DFT results

Q: What does GGA-PBEsol give for an isolated sheet of ZrSSe?
A: The electron affinity (EA) is 5.3 eV.

Task: estimate the PBE+rVV10L result for an isolated sheet of GeInSbTe4 (in the GeBiSbTe4 lattice) (remark: doubtful).
Answer: electron affinity (EA) 4.9 eV

Task: estimate the r²SCAN result for an isolated sheet of BiSbTe3 (remark: doubtful).
Answer: electron affinity (EA) 4.4 eV

Q: What does DFT-LDA give for an isolated sheet of molybdenum ditelluride?
A: The electron affinity (EA) is 3.9 eV.

Task: estimate the DFT-LDA result for a sheet of CdSeMoO6.
Answer: electron affinity (EA) 5.6 eV

Q: What does HSE06@PBE give for an isolated sheet of Tl4O3 (in-plane strain: +2%, biaxial)?
A: The electron affinity (EA) is 3.5 eV.

Task: estimate the HSE result for an isolated sheet of BiSbSeTe2 (in-plane strain: +1%, biaxial) (remark: doubtful).
Answer: electron affinity (EA) 4.4 eV

Task: estimate the GGA-PBEsol result for a sheet of SnGe5S3Se3 (remark: doubtful: the k-points may have missed a band edge, or a crossing of bands).
Answer: electron affinity (EA) 3.4 eV

Q: What does GGA-PBE give for an isolated sheet of GeBiInS4 (remark: doubtful)?
A: The electron affinity (EA) is 5.8 eV.

Task: estimate the HSE06@PBE result for an isolated sheet of W3S5Se (uniaxially strained by +2.25% along a shortest lattice vector) (remark: doubtful).
Answer: electron affinity (EA) 3.5 eV

Task: estimate the GGA-PBE result for an isolated sheet of AsSbSeTe2.
Answer: electron affinity (EA) 4.3 eV

Q: What does HSE give for an isolated sheet of Li3InGa2S6?
A: The electron affinity (EA) is 4.1 eV.